{"formula": "a-InGaZnO4", "case": "O atom (bonded to 2 In, 1 Ga and 1 Zn; 2.75 Å from the defect) at an O vacancy holding one H (charge +1; as H on metal; the missing O was bonded to 2 In and 1 Ga; nearest metals Ga at 1.9 Å, In at 2.1 Å, In at 2.7 Å, In at 3.5 Å and In at 3.6 Å)", "xc": "r²SCAN", "remark": "not checked against measurements; a learned potential made the glass; without the cell's charged background, about 0.2 eV higher per unit of positive charge; with the core hole its sign may differ", "initial-state contribution to the O 1s binding energy shift from the average over O atoms in the defect-free film [eV]": 0.06, "O 1s BE shift (initial state only, same atom, defective minus pristine) [eV]": 0.04}